compound, system, method, remark, wall energy [mJ/m²], "rigid-wall hopping barrier for one step, O staying in its cation tetrahedron [mJ/m²]"
"180° polarization domain wall on the (010) plane of orthorhombic ZrO2 (space group No. 29, Pca2_1)", "with the tetragonal pattern reversed and the polar layers shifted by half a cell, strained across the polar axis by +1.5% along a and 0% along b", LDA on r2SCAN+rVV10 geometries, not checked against measurements, 272.9, 504.6